Simulation summary

| formula | space group | theory | density of states within about 0.2 eV of the Fermi energy [states/eV per atom] | mean Fermi speed [10⁵ m/s] |
|---|---|---|---|---|
| TiMo2Mn | F-43m | AM05 | 0.709 | 4.105 |
| LaIn | Cmcm | DFT-LDA | 1.199 | 2.061 |